DFT results

Crystal, Case, Theory, Remark, Calculated band gap Eg (counting any defect levels) [eV]
zinc blende phase of GaN with 2.08% of the cations and 2.08% of the N atoms removed to form compensating vacancies, "Ga47N47 supercell, zero stress", HSE06 on r²SCAN+rVV10 geometries, this method missed its lab check; a structure wasn't relaxed in its final electronic state, 0.73
t-phase (P42/nmc) ZrO2 with Ta dopants on 12.5% and compensating vacancies on 3.12% of the cation sublattice, "fully relaxed Zr27Ta4O64 supercell, one special quasi-random structure", HSE06, "not checked against measurements; the tetragonal cell is distorted, and is tetragonal only on average", 5.20